First-principles data

Fe2Te3Se in Pm / r2SCAN / magnetisation: 0.001 T / spin polarisation at Fermi level: -1 %
Sc2Fe2Co15 in R-3m / r2SCAN / magnetisation: 1.52 T / spin polarisation at Fermi level: -54 %
VRh4Zn3 in Pmmm / r2SCAN / magnetisation: 0.039 T / spin polarisation at Fermi level: 14 %
Fe9Ir3B4 in Pm / r2SCAN / magnetisation: 1.67 T / spin polarisation at Fermi level: -51 %
Am2TaVO6 in P21/c / r2SCAN+U / magnetisation: 0.92 T / spin polarisation at Fermi level: 99 %
Fe2AsTe3 in Pm / r2SCAN / magnetisation: 0.10 T / spin polarisation at Fermi level: 40 %
CaPuBr4 in C2/m / r2SCAN+rVV10 / magnetisation: 0.35 T / spin polarisation at Fermi level: 100 %
Sr5La3Mn4W4O24 in P1 / r2SCAN+U / magnetisation: 0.38 T
Eu2O2Br in C2/m / r2SCAN / magnetisation: 1.46 T / spin polarisation at Fermi level: 100 %
Cs2PaI4Cl2 in C2/m / r2SCAN+rVV10 / magnetisation: 0.031 T
Fe7Al3H2 in Cmmm / r2SCAN / magnetisation: 1.56 T / spin polarisation at Fermi level: -32 %
IrPdPt2 in P4/mmm / r2SCAN / magnetisation: 0.16 T / spin polarisation at Fermi level: 6 %
K2PuF7 in C2/c / r2SCAN+U / magnetisation: 0.23 T
Y8NiAg2 in Cm / r2SCAN / magnetisation: 0.046 T / spin polarisation at Fermi level: -2 %
Ni14PtZn in Amm2 / r2SCAN / magnetisation: 0.65 T / spin polarisation at Fermi level: -69 %
Heusler Co2NbSn / r2SCAN / magnetisation: 0.60 T / spin polarisation at Fermi level: 93 %; vs expt.: saturation moment per atom = 0.13 μB (L2_1)
Y8C4Bi in C2/m / r2SCAN / magnetisation: 0.14 T / spin polarisation at Fermi level: 79 %
Sc6SnSe3 in P21/m / r2SCAN / magnetisation: 0.024 T / spin polarisation at Fermi level: 2 %
SrCa3Ru4O12 in Pm / r2SCAN / magnetisation: 0.40 T / spin polarisation at Fermi level: -100 %
Rb2CeYS4 in P2/m / r2SCAN+rVV10 / magnetisation: 0.051 T
CoNi2Pd6 in Fmmm / r2SCAN / magnetisation: 0.57 T / spin polarisation at Fermi level: -71 %
Ba2CaPd9 in R-3m / r2SCAN / magnetisation: 0.027 T / spin polarisation at Fermi level: -20 %
CrV3Se8 in R-3m / r2SCAN+rVV10 / magnetisation: 0.016 T / spin polarisation at Fermi level: 53 %
LuRu2 in P63/mmc / r2SCAN / magnetisation: 0.048 T / spin polarisation at Fermi level: -11 %